At the r2SCAN meta-GGA level, F migration by the interstitial mechanism in CoAl in Pm-3m (at the highest saddle for diffusion in three dimensions, F next to 2 Al and 3 Co) (remark: run without spin, though r2SCAN would give the crystal moments) shows a q_Bader(F) of -0.99 e and a Bader atomic volume of fluorine of 8.1 Å^3. According to r2SCAN meta-GGA, Cl on O's site in amorphous In-Ga-Zn oxide (In:Ga:Zn = 10:1:1) (mean over sites) (remark: a learned potential made the glass; not checked against measurements; some sites trap no further electrons; some of its traps are shallow in r2SCAN, and may ionise in a larger cell) has a (+1/-1) defect level below the bottom of the conduction band of -1.00 eV. According to r2SCAN+rVV10//rev-vdW-DF2, an adlayer of cymene on Ru(0001) (1.59 nm² cell, cymene: p-cymene) (remark: not checked against measurements; a forced packing, past saturation) has an average E_ads at 2.5 adsorbates/nm², negative for exothermic adsorption of -1.72 eV. According to DFT (PBEsol), randomly placed interstitial O atoms in RhAl in Pm-3m (6.1 for every 100 atomic sites of the perfect crystal) has a r.m.s. atomic displacement √⟨u²⟩ relative to the lattice sites of 0.18 Å, a largest principal strain against the perfect crystal at equal volume (in any cell, uncertain by up to 2 points) of 1.7 %, an average interstitial–Al coordination number of 2.1 and an average interstitial–Rh coordination number of 1.9. According to B2GP-PLYP-D3(BJ)//ωB97X-D3(BJ), the gas-phase dissociation ZrCp(NH2)3 → ZrCp(NH2)2 + NH2 (remark: not checked against measurements) has a ΔE_diss(0 K) of 4.05 eV. According to harmonic transition-state theory on optB88-vdW//rev-vdW-DF2, the AlCl₃ + ScI₃ → AlCl₃I + ScI₂ reaction with all species adsorbed on Al/Sc-terminated Al₃Sc(111) (remark: the same calculation in rev-vdW-DF2 missed its lab check on barriers; only an estimate, as no saddle converged; further bonds break past the saddle) has a log10 of the site-normalized forward rate constant in s⁻¹ at unit coverages, 200 °C of -1.0, a log10 of the site-normalized forward rate constant in s⁻¹ at unit coverages, 300 °C of 1.5, a log10 of the site-normalized forward rate constant in s⁻¹ at unit coverages, 400 °C of 3.2 and a lg(k_rev/s⁻¹) at 300 °C, site-normalised, unit coverages of 13.1. According to PBE0-D3(BJ), gaseous Zn(EtCp)2 has a closest Zn-C separation between the central atom and its ligands of 1.977 Å, an upper end of the range of central Zn to ligand C distances of 3.390 Å, a q(Zn) of the central atom, IAO of 1.45 e and a QTAIM charge on the central Zn of 0.95 e. According to RPBE + transition-state theory with r2SCAN vibrations, the Al adatom on Al-terminated D023 Al3Zr(001) (most stable bulk-truncated termination) (remark: the same calculation in r2SCAN missed its lab check on pure metals' adatoms; this ideal face wouldn't be stable in equilibrium) has a common logarithm of the diffusion coefficient of the individual defect in cm²/s at 300 °C of -6.8.